Q: What does r²SCAN give for BaNiC2O6 (R-3, No. 148)?
A: The magnetic moment is 0.00 μB/atom.

Q: What does r²SCAN give for lead(II) metasilicate (PbSiO3) (Pcca, No. 54)?
A: The magnetic moment is 0.00 μB/atom.

Task: estimate the r²SCAN result for Fe2Mn2SiP (P2_1/m, No. 11) (remark: the magnetic order is undecided).
Answer: magnetic moment 1.52 μB/atom

Q: What does r²SCAN give for Be4TaC3 (P6_3/mmc, No. 194)?
A: The magnetic moment is 0.00 μB/atom.

Q: What does PBE give for CaCsSb (P6_3/mmc, No. 194)?
A: The magnetic moment is 0.00 μB/atom.

Task: estimate the r²SCAN result for U2PS (R-3m).
Answer: magnetic moment 1.33 μB/atom

Q: What does rev-vdW-DF2 give for AgCuBr4 (C2/c)?
A: The magnetic moment is 0.00 μB/atom.

Q: What does r²SCAN give for Ni2CuTeO6 (P1, No. 1)?
A: The magnetic moment is 0.10 μB/atom.

Q: What does PBE give for titanous chloride (TiCl3) (Pnma, No. 62)?
A: The magnetic moment is 0.25 μB/atom.

Q: What does r²SCAN+rVV10 give for Mg2Cu2O5 (P-1, No. 2)?
A: The magnetic moment is 0.00 μB/atom.

Q: What does r²SCAN give for FeTlO2 (R3, No. 146)?
A: The magnetic moment is 0.00 μB/atom.

Task: estimate the r²SCAN+rVV10 result for MnCrS2 (Pmc21) (remark: the magnetic order is undecided).
Answer: magnetic moment 0.25 μB/atom